Within rev-vdW-DF2, the loss of one N atom from adsorbed NBN to the Ir(211) surface, leaving BN* and N* (remark: the barrier may be too low, as DFT didn't follow the whole path) is found to have a B-N separation at the saddle point for the dissociating bond of 2.09 angstrom, a rigid-slab imaginary frequency at the first-order saddle point, given as a positive number of 209 1/cm, a net Bader charge on the adsorbate in the activated complex of -0.96 e and a ΔZPE‡ (forward) of -0.03 eV. B–N bond breaking in BN* to yield B* and N* on Si-terminated PtSi(011) (crystal axes b < a < c) was studied in rev-vdW-DF2 (remark: the surface itself rearranges; the barrier may be far too high, as the path may not begin at the reactant's lowest pose), where its B-N separation at the saddle point for the dissociating bond equals 2.19 angstrom, its rigid-slab imaginary frequency at the first-order saddle point, given as a positive number equals 255 1/cm, its net Bader charge on the adsorbate in the activated complex equals -2.59 e and its ΔZPE‡ (forward) equals -0.05 eV. the reaction BH2N(C(CH3)(NCH3))(CH3)* → Me-amd* + BH2* on Ru(0001) (Me-amd: N,N'-dimethylacetamidinate) was studied in rev-vdW-DF2, where its B-N separation at the saddle point for the dissociating bond equals 2.51 angstrom, its rigid-slab imaginary frequency at the first-order saddle point, given as a positive number equals 69 1/cm, its net Bader charge on the adsorbate in the activated complex equals -0.49 e and its ΔZPE‡ (forward) equals -0.07 eV.